DFT results

* cubic gallium arsenide (GaAs) [F-43m, cubic], Zn dopant on the Ga sublattice at the As-core Lomer dislocation (pure edge), Burgers vector 1/2⟨110⟩, line along ⟨110⟩, glide plane (001), core structure: 5/7 ring, one defect per 16.0 Å of line: r2SCAN meta-GGA (remark: the crystal between the cell's cores is strongly sheared) nearest-neighbor distance of Zn at the dislocation core, charge state -1 2.48 Å, Loewdin partial charge of the zinc atom at the dislocation core, for overall defect charge -1 1.20 e, distance of the lowest-energy site from the dislocation core centre, charge state -1 3.3 Å, excess Voronoi volume of its most stable site in the clean dislocation core, for charge state -1 18.9 %